Simulation summary

r2SCAN with half a core hole predicts that an O atom (neighbours Zn at 1.93 Å (which has 4 O), Zn at 1.98 Å (4 O), Zn at 2.05 Å (4 O), In at 2.23 Å (6 O)) in amorphous In-Zn oxide (In:Zn = 1:2) (defect-free, quenched sample 4, 1 eV broadening, energy scale calibrated to ZnO's measured peak) (remark: such values missed their lab check; a learned potential made the glass) has an O K-edge absorption onset at a cross section of 0.25 Mb of 531.83 eV, a normalized first moment of the O K-edge XAS spectrum over 528–548 eV of 538.62 eV, an O K-edge NEXAFS peak position (1st of 2) of 536.1 eV and an absorption peak position E_peak at the O K edge (peak 2 of 2) of 544.9 eV. r2SCAN with half a core hole gives an O atom (neighbours Ga at 1.79 Å (which has 4 O), Zn at 1.87 Å (4 O), In at 2.15 Å (5 O)) in low-density amorphous InGaZnO4 (5.24 g/cm³) (melt-quench model no. 6, without defects, 1 eV smearing, energy calibration from the experimental ZnO peak position) (remark: such values missed their lab check; a learned potential made the glass) an O K-edge absorption onset at a cross section of 0.25 Mb of 532.36 eV, a normalized first moment of the O K-edge XAS spectrum over 528–548 eV of 539.11 eV, an O K-edge NEXAFS peak position (1st of 2) of 536.0 eV and an absorption peak position E_peak at the O K edge (peak 2 of 2) of 544.0 eV. LAK with a full core hole on r2SCAN geometries predicts that an O atom (of a hydroxyl; neighbours Zn at 1.91 Å (which has 4 O), Zn at 1.95 Å (4 O), Zn at 2.07 Å (4 O); H at 1.017 Å; 1.02 Å from the defect) at interstitial H (charge +1; as a hydroxyl; nearest metals Zn at 2.2 Å, Zn at 2.4 Å, Zn at 2.5 Å, Ga at 2.7 Å and Zn at 2.9 Å) in gallium zinc oxide (amorphous, 2 Ga per 1 Zn) (1 eV broadening, energies calibrated against the measured ZnO peak) (remark: such values missed their lab check; a learned potential made the glass) has an O K-edge absorption onset at a cross section of 0.25 Mb of 533.53 eV, a normalized first moment of the O K-edge XAS spectrum over 528–548 eV of 540.00 eV, an O K-edge NEXAFS peak position (1st of 2) of 539.9 eV and an absorption peak position E_peak at the O K edge (peak 2 of 2) of 543.9 eV. LAK with a full core hole on r2SCAN geometries predicts that an O atom (neighbours Ga at 1.84 Å (which has 5 O), Ga at 1.85 Å (4 O), In at 2.15 Å (6 O)) in indium gallium oxide (amorphous, 1 In per 2 Ga) (melt-quench model no. 7, without defects, 1 eV smearing, energy calibration from the experimental ZnO peak position) (remark: such values missed their lab check; a learned potential made the glass) has an O K-edge absorption onset at a cross section of 0.25 Mb of 532.62 eV, a normalized first moment of the O K-edge XAS spectrum over 528–548 eV of 538.65 eV, an O K-edge NEXAFS peak position (1st of 3) of 534.3 eV, an absorption peak position E_peak at the O K edge (peak 2 of 3) of 537.7 eV and an energy position of peak 3 of 3 in the O K-edge absorption spectrum of 541.5 eV. r2SCAN with a full core hole predicts that an O atom (of a hydroxyl; neighbours Ga at 1.91 Å (which has 4 O), In at 2.25 Å (5 O), Zn at 2.45 Å (5 O); H at 0.982 Å; 0.98 Å from the defect) at interstitial H (charge +1; as a hydroxyl; nearest metals Ga at 2.5 Å, In at 2.7 Å, In at 2.9 Å, Zn at 3.1 Å and Ga at 3.1 Å) in amorphous In-Ga-Zn oxide (In:Ga:Zn = 2:3:1) (1 eV broadening, energy scale calibrated to ZnO's measured peak) (remark: such values missed their lab check; a learned potential made the glass) has an O K-edge absorption onset at a cross section of 0.25 Mb of 533.58 eV, a normalized first moment of the O K-edge XAS spectrum over 528–548 eV of 539.34 eV and an energy position E_max of the only O K-edge XAS maximum of 538.2 eV. LAK with a full core hole on r2SCAN geometries gives an O atom (of a hydroxyl; neighbours In at 2.29 Å (which has 6 O), In at 2.40 Å (6 O), In at 2.44 Å (6 O); H at 0.981 Å; 0.98 Å from the defect) at interstitial H (charge +1; as a hydroxyl; nearest metals In at 2.5 Å, In at 2.7 Å, In at 2.9 Å, In at 3.2 Å and In at 3.3 Å) in indium gallium oxide (amorphous, 3 In per 1 Ga) (1 eV broadening, energies calibrated against the measured ZnO peak) (remark: such values missed their lab check; a learned potential made the glass) an O K-edge absorption onset at a cross section of 0.25 Mb of 532.99 eV, a normalized first moment of the O K-edge XAS spectrum over 528–548 eV of 538.80 eV, an O K-edge NEXAFS peak position (1st of 2) of 535.9 eV and an absorption peak position E_peak at the O K edge (peak 2 of 2) of 539.5 eV.